Calculated properties

AgAlSe<sub>4</sub>Zn<sub>2</sub> (space group I-42m, #121) by DFT (r2SCAN) -> logarithmic mean energy of the phonons that couple with 0.1 holes per atom in r2SCAN 8.8 meV
Ag2CdSiS4 (space group I-42m) by DFT (r2SCAN) -> logarithmic mean energy of the phonons that couple with 0.1 holes per atom in r2SCAN 9.4 meV